DFT results

HSE06 predicts that interstitial O near the a-HfO₂/a-In₂O₃ interface (1.1 Å into the amorphous In2O3 from interface 2, bonded to 2 In + 1 O at charge +2, bonded to 1 Hf + 3 In at charge -2) (remark: one site in one model; one charge is only metastable; the glass itself may hold the carrier; includes a wider rearrangement of the stack; the defect moves or rebonds away from this site; not converged with the cell's size; its depth differs with its charge; this method missed its lab check) has a (+2/+1) charge transition level above the VBM of amorphous In₂O₃ of 2.40 eV, a conduction band minimum of amorphous In₂O₃ minus the (+2/+1) charge transition level of -0.36 eV, a (+2/+1) charge transition level above the VBM of amorphous HfO₂ of 2.42 eV and a conduction band minimum of amorphous HfO₂ minus the (+2/+1) charge transition level of 3.13 eV.